Simulation summary

A dilute Ga impurity in orthorhombic YGe3 [Cmcm] was studied in r²SCAN, where its solution enthalpy ΔH_sol of gallium equals 0.02 eV, its solution energy of Ga at the solubility limit equals 0.17 eV, its volume change per Ga solute atom equals 2.9 Å^3 and its ΔH_sol(saturation) − ΔH_sol(elemental reference) equals 0.15 eV.
Within r²SCAN, a dilute Ga solute in WGe2 [I4/mmm] is found to have a solution enthalpy ΔH_sol of gallium of -0.37 eV, a solution energy of Ga at the solubility limit of -0.25 eV, a volume change per Ga solute atom of -0.1 Å^3 and a ΔH_sol(saturation) − ΔH_sol(elemental reference) of 0.11 eV.
A dilute Ga impurity in tetragonal AlGe2 [I4_1/amd] was studied in r²SCAN, where its solution enthalpy ΔH_sol of gallium equals -0.12 eV, its solution energy of Ga at the solubility limit equals -0.12 eV, its volume change per Ga solute atom equals -1.5 Å^3 and its ΔH_sol(saturation) − ΔH_sol(elemental reference) equals 0.00 eV.